Task: estimate the r2SCAN+rVV10 result for a free-standing ZrO2 slab (parent phase: cubic Fm-3m, orientation: (111), cation layers: 5) (at +1.5% biaxial strain, bare, held to its symmetry) (remark: this method missed its lab check; keeps its phase only while its symmetry is held).
Answer: percentage change from bulk in the separation of cation layers 1 and 2 (labelled from the surface inwards, mean of upper and lower faces) -1.6 % and percentage change from bulk in the separation of cation layers 2 and 3 (labelled from the surface inwards, mean of upper and lower faces) 0.5 %

Q: What does r2SCAN+rVV10 give for a free-standing (010) film of 7 cation layers cut from monoclinic (P21/c) HfO2 (bare) (remark: this method missed its lab check)?
A: The percentage change from bulk in the separation of cation layers 1 and 2 (labelled from the surface inwards, mean of upper and lower faces) is -8.1 %, the percentage change from bulk in the separation of cation layers 2 and 3 (labelled from the surface inwards, mean of upper and lower faces) is 1.5 % and the percentage change from bulk in the separation of cation layers 3 and 4 (labelled from the surface inwards, mean of upper and lower faces) is -0.3 %.